Simulation summary

r²SCAN predicts that an unsupported 1.07-nm-thick nanosheet with (100) faces, made of copper in #225 (6 ML, T = 300 K, I ∥ [001]) (remark: not checked against measurements) has a ballistic Landauer conductance per unit width at μ − EF = -0.2 eV of 13.7 G₀/nm, a ballistic Landauer conductance per unit width at μ − EF = -0.1 eV of 13.8 G₀/nm, a ballistic Landauer conductance per unit width at μ − EF = +0.1 eV of 14.3 G₀/nm and a ballistic Landauer conductance per unit width at μ − EF = +0.2 eV of 14.7 G₀/nm.

RPBE on rescaled r2SCAN geometries predicts that an unsupported 0.72-nm-thick nanosheet with (100) faces, made of nickel disilicide in #225 (5 atomic planes, both outermost planes Si, [011] transport at 300 K) (remark: not checked against measurements) has a conductance per unit width in the ballistic limit of 9.19 G₀/nm, a ballistic electrical conductance divided by cross-section area of 0.975 ×10¹⁵ S/m², a bulk-normalized ballistic conductance per area of 1.64 and a conductivity normalised by its bulk value at the same constant τ of 1.99.

r²SCAN gives an unsupported 0.52-nm-thick nanosheet with (100) faces, made of tantalum arsenide in #109 (3 ML, T = 300 K, I ∥ [010]) (remark: not checked against measurements) a ballistic Landauer conductance per unit width at μ − EF = -0.2 eV of 3.61 G₀/nm, a ballistic Landauer conductance per unit width at μ − EF = -0.1 eV of 3.39 G₀/nm, a ballistic Landauer conductance per unit width at μ − EF = +0.1 eV of 2.89 G₀/nm and a ballistic Landauer conductance per unit width at μ − EF = +0.2 eV of 2.18 G₀/nm.

RPBE on rescaled r2SCAN geometries gives a free-standing 0.65 nm thick (0001) film of Os in P63/mmc (3 atomic layers, 300 K, current along [1-100]) (remark: not checked against measurements) a conductance per unit width in the ballistic limit of 12.1 G₀/nm, a ballistic electrical conductance divided by cross-section area of 1.44 ×10¹⁵ S/m², a bulk-normalized ballistic conductance per area of 1.29 and a conductivity normalised by its bulk value at the same constant τ of 1.08.